DFT results

| Compound | Space group | Theory | Result |
|---|---|---|---|
| SrZn3Si | #107 | LAK | computed band gap 0.0 eV |
| HfAl2 | #191 | BLYP | formation energy -0.3 eV per atom |